First-principles data

At the rev-vdW-DF2 level, bond scission in adsorbed SiHSiH to give 2 SiH* on Ru(101̄5) (remark: this method missed its lab check; an adsorbate has partly split) shows an activation barrier from the adsorbed reactant of 0.86 eV.

According to rev-vdW-DF2, Mo(c-CCHCHCHCH)(CO)₂(NO)* → Mo(CO)₂(NO)* + c-CCHCHCHCH* on Mo(110) (remark: this method missed its lab check; a ligand is bound by another atom than usual; the barrier may be far too high, as the path may not begin at the reactant's lowest pose; DFT didn't follow the whole path) has an activation barrier from the adsorbed reactant of 2.87 eV.